First-principles data

[AM05] ZnHgB4C2Si2 (Pm) (remark: doubtful: it includes the strain energy of another functional's geometry): energy of mixing from HgB2CSi and ZnB2CSi in the Pmn21 structure = -0.308 meV/atom